Computed values

At the CCSD(T)//ωB97X-D3(BJ) level, the gas-phase reaction e + CH → C⁺ + H + 2e (remark: not checked against measurements) shows a thermochemical onset at 0 K of 14.62 eV. According to one-shot HSE06 on r2SCAN+rVV10 orbitals and geometries, an unsupported (010) thin film of brookite-phase TiO₂ with 6 cation layers (indexed on a 9.2 × 5.4 × 5.1 Å cell, bare) (remark: not checked against measurements; one-shot gaps come out too wide in this compound; the k-mesh can miss a band edge) has a depth of the bulk conduction band minimum below the mean vacuum level of the two faces of 3.90 eV. At the r2SCAN+rVV10 level, HNEtMe adsorbed on bare monoclinic HfO2(-111) (coverage 0.76 per nm², intact) shows a deformation energy of the surface of 0.22 eV, a distortion energy of the adsorbate, E_dist,ads of 0.07 eV, an interaction energy of adsorbate and substrate frozen in their adsorbed geometries of -1.98 eV and a ΔEc,nl on adsorption (nonlocal dispersion term) of -0.41 eV. At the r2SCAN+rVV10 level, SiH4 adsorbed on Si(111), with one F on each top Si atom (coverage 0.87 per nm², intact) (remark: an idealized termination) shows a sum of the net atomic Bader charges over the adsorbate of 0.02 e and a vacuum level shift upon adsorption of -0.02 eV.